DFT results

crystal  case  theory  remark  overall activation barrier E_a (not ZPE-corrected) [eV]
inward diffusion of O at the Ru(10-11) surface  the most weakly bound atom of an adsorbed layer of 10.6 O atoms/nm² (7 per cell), with the others left on the surface, from its most stable site on the surface to that up to 2.15 Å deep  RPBE on rescaled rev-vdW-DF2 geometries  not checked against measurements  2.53